Calculated properties

a-InGaZnO₄ model prepared by cooling at 3 K/ps, In atom (neighbours O at 2.04, 2.11, 2.13, 2.15 and 2.18 Å; nearest metal Zn at 2.91 Å; 3.06 Å from the defect) at interstitial H (charge 0; as H on metal; nearest metals Zn at 1.7 Å, Zn at 1.7 Å, Ga at 2.8 Å, In at 3.1 Å and In at 3.2 Å) by LAK on r2SCAN geometries (remark: a learned potential made the glass; the structure isn't a minimum in HSE06; this form is never the stable one in HSE06) → net s spin on the atom (in its PAW sphere) -0.002 electrons, net p spin on the atom (in its PAW sphere) -0.003 electrons, net d spin on the atom (in its PAW sphere) 0.000 electrons